DFT results

| compound | space group | case | method | remark | isotropic ²⁹Si hyperfine parameter A_iso [MHz] | b(²⁹Si) (A∥ = a + 2b) [MHz] |
|---|---|---|---|---|---|---|
| Si-I | - | Pt–O complex (Pt_Si–O_i), charge -1, spin 1/2, about Cs symmetry, nucleus: Si with 4 Si at 2.36 to 2.37 Å, 5.92 Å from the atom with the most spin, mean of 2 alike | PBEsol on HSE06 geometries | not a gapped ground state in this method; sensitive to the k-mesh; rough, as it's sensitive to the k-mesh; the isotropic part lacks core polarization | -21.3 | -2.65 |
| 4H-CSi | - | O–P complex (O_C–P_Si), 4H polytype, charge +2, spin 1/2, on the hexagonal site of C and the quasi-cubic site of Si, about Cs symmetry, nucleus: Si with 4 C at 1.87 to 1.92 Å, 3.09 Å from the atom with the most spin, mean of 2 alike | DD-PBE0 on HSE06 geometries | the isotropic part lacks core polarization | -12.3 | -1.06 |
| β-N4Si3 | P63/m | Sb atom occupying a N lattice site, charge -3, spin 1/2, on the N site with 3 Si at a mean 1.74 Å, about C1 symmetry, nucleus: Si with 3 N at 1.82 to 1.84 Å and 1 Si at 2.40 Å, 3.04 Å from the atom with the most spin | r2SCAN on HSE06 geometries | this charge is never the stable one; the isotropic part lacks core polarization | -40.5 | -10.6 |
| α-quartz SiO2 | P3221 | interstitial H next to interstitial O, charge 0, spin 1/2, about C1 symmetry, nucleus: Si with 4 O at 1.60 to 1.61 Å, 2.9 Å from the atom with the most spin | r2SCAN on HSE06 geometries | the isotropic part lacks core polarization | 2.63 | -0.55 |